Simulation summary

r²SCAN+U predicts that YWO4 [Cmmm] has a dν/dP of the highest-wavenumber mode of 5.1 cm-1/GPa, a Grueneisen coefficient of the highest-lying vibrational mode of 1.17, a min. Grüneisen γ (modes ≥ 50 cm-1) of -9.7 and a bulk modulus of elasticity of 190 GPa.